Computed values

## amorphous In-Ga-Zn-O (In:Ga:Zn = 2:3:1), In atom (bonded to 6 O at 2.12 to 2.25 Å), quenched sample no. 1, free of defects
HSE06 on r2SCAN geometries results
remark: such values missed their lab check, which had only other elements; a learned potential made the glass
quadrupole coupling C_Q of ¹¹⁵In: 141 MHz

## amorphous In-Ga-Zn-O (In:Ga:Zn = 1:1:2), Zn atom (bonded to 4 O; 2.96 Å from the defect) at interstitial H (charge -1; as a hydroxyl; nearest metals Ga at 2.4 Å, In at 2.7 Å, In at 2.8 Å, Zn at 3.0 Å and In at 3.0 Å)
HSE06 on r2SCAN geometries results
remark: such values missed their lab check; a learned potential made the glass; it may ionize in a larger cell; metals trap two of the electrons, and in HSE06 such forms are almost never as stable as charge +1; includes a lasting rearrangement of the glass
quadrupole coupling C_Q of ⁶⁷Zn: -30.0 MHz

## a shorted capacitor of polar (Pca21) Hf0.5Zr0.5O2 (111) between Ru(0001) electrodes, 6 cation planes thick, ordered alloy, hcp Ru strained to fit the film, abrupt single-domain model, polarization counted from cubic fluorite, with 1/2 O removed for each outermost cation at its top interface
PBEsol with a finer k-mesh on r2SCAN+rVV10 geometries results
remark: not checked against measurements
energy difference between the polarities (polarized up minus down): -0.12 J/m²

## bare amorphous Al2O3, etch step HBr(g) → Br (on 1 Al) + H (on 1 O) (HBr splitting its H-Br bond, starting over Al and O), 1.11 nm² cell
r2SCAN+rVV10 results
remark: not checked against measurements; no saddle was found; one patch of a glass that a learned potential made; the barrier from the intact adsorbed state is unknown
activation barrier (from the start of the path): 0.00 eV

## amorphous gallium-zinc oxide (1:1 Ga:Zn), Zn atom (bonded to 4 O; 3.17 Å from the defect) at an O vacancy holding one H (charge -1; as H on metal; the missing O was bonded to 3 Ga; nearest metals Ga at 1.8 Å, Ga at 1.9 Å, Ga at 2.3 Å, Zn at 3.1 Å and Zn at 3.2 Å)
HSE06 on r2SCAN geometries results
remark: such values missed their lab check; a learned potential made the glass; metals trap two of the electrons, and in HSE06 such forms are almost never as stable as charge +1
quadrupole coupling C_Q of ⁶⁷Zn: -22.5 MHz

## amorphous In-Ga-Zn-O (In:Ga:Zn = 2:1:1), In atom (bonded to 6 O; to 5 O without the defect; 3.72 Å from the defect) at an O vacancy (charge +2; the missing O was bonded to 1 In, 1 Ga and 1 Zn; nearest metals Ga at 2.1 Å, Zn at 2.1 Å, In at 2.3 Å, In at 3.7 Å and In at 3.8 Å)
DFT (r2SCAN) results
remark: such values missed their lab check, which had only other elements; a learned potential made the glass
quadrupole coupling C_Q of ¹¹⁵In: -234 MHz
field-gradient asymmetry η: 0.82

## perovskite SrHfO3 with 2 Al for Hf and 1 O vacancy in 8 formula units, lowest arrangement found, stress-free, space group Amm2, pseudocubic axes a ≤ b ≤ c
DFT-LDA results
remark: the same calculation in r2SCAN+rVV10 missed its lab check
soft-mode frequency along a: 71 cm-1
soft-mode frequency along b: 71 cm-1
soft-mode frequency along c: 132 cm-1
soft-mode share of the ionic permittivity along a: 0.16
soft-mode share of the ionic permittivity along b: 0.16
soft-mode share of the ionic permittivity along c: 0.21

## reaction RuO(cymene)* → Ru(cymene)* + O* on Ru(0001), cymene: p-cymene
r2SCAN+rVV10//rev-vdW-DF2 results
remark: this method puts whole depositions too far uphill
reaction energy (each species adsorbed separately): -0.58 eV

## amorphous In-Ga-Zn-O (In:Ga:Zn = 1:4:1), O atom (bonded to 1 In, 1 Ga and 1 Zn at 1.87 to 2.21 Å), quenched sample no. 1, free of defects
HSE06 on r2SCAN geometries results
remark: such values missed their lab check; a learned potential made the glass
quadrupole coupling C_Q of ¹⁷O: 4.75 MHz

## Ni substituting for Si at the metastable form of the coincidence interface of Si-terminated NiSi2(111) with O-terminated α-quartz SiO2(0001), one antisite atom per 0.88 nm², 7:4 coincidence of surface cells, 19.1° rotation, SiO2 strained by 2.4% and 2.4%
DFT (PBEsol) results
remark: not checked against measurements; an idealized interface, with no sites tried inside the SiO2; the partner has distorted; the clean interface may be only metastable
segregation energy from a substitutional site in bulk NiSi2 (negative if bound) (most stable site): 0.86 eV

## gas-phase reaction GaH3(PMe3) → GaH3 + PMe3
a collision-limit estimate on CCSD(T)//PBE0-D3(BJ) results
remark: not checked against measurements
log10 of an upper bound on the high-pressure rate constant in s⁻¹ (200 °C): 6.2
log10 of an upper bound on the high-pressure rate constant in s⁻¹ (300 °C): 8.1
log10 of an upper bound on the high-pressure rate constant in s⁻¹ (400 °C): 9.4

## gaseous FeCl(CO)4⁺, singlet, cation of: tetracarbonylchloroiron
ωB97M-V//ωB97X-D3(BJ) results
remark: a ground state's spin is unsure
electronic energy of the quintet relative to the singlet: 0.03 eV
electronic energy of the triplet relative to the singlet: 0.24 eV

## gaseous ZnEt(NHtBu), name: (tert-butylamido)(ethyl)zinc
ωB97X-D3(BJ) results
Hirshfeld charge on the Zn atom: 0.48 e
Hirshfeld charge on the ethyl ligand: -0.22 e
Hirshfeld charge on the tert-butylamido ligand: -0.26 e

## RhF6(ad) + H(ad) → RhF5(ad) + HF(ad) on RhSi(011) (MnP prototype, Si termination, b < a < c)
optB88-vdW//rev-vdW-DF2 results
remark: the same calculation in rev-vdW-DF2 missed its lab check; only an estimate, as no saddle converged; further bonds break past the saddle
activation barrier from the separately adsorbed reactants: 1.27 eV

## substitutional Hf at the Ru site 4.3 Å below the Al-terminated RuAl(100) surface
BEEF-vdW on rescaled rev-vdW-DF2 geometries results
remark: the same calculation in rev-vdW-DF2 missed its lab check on pure metals
substitution energy (Hf taken from solid Hf, Ru returned to solid Ru): 0.18 eV

## neutral loss of PF3 on electron ionization of gaseous Rh(CO)(PF3) (products: Rh(CO)⁺ + PF3 + 2 e⁻)
CCSD(T)//ωB97X-D3(BJ) results
remark: not checked against measurements; some of this molecule's thresholds have a large triples correction
thermochemical threshold energy at 0 K: 9.44 eV